titanium dibromide in Fm-3m was studied in DFT (LDA), where its magnetic moment per atom equals 0.67 μ_B/atom.